DFT results

r2SCAN+rVV10 gives Na substituting for Ba at the 180° domain wall on (100) in tetragonal BaTiO₃ (a and b fixed to the SrTiO₃ lattice, q = -1, defect site (0, 0, 0) in the paraelectric reference cell, 65 Å² of wall per defect) a minimum Na bond length at the lowest-energy domain-wall site of 2.57 Å, a q_Bader(Na) at the most stable domain-wall site of 0.90 e, a shortest sodium bond in the energetically preferred domain of 2.56 Å and a Bader charge of Na in its preferred domain of 0.90 e.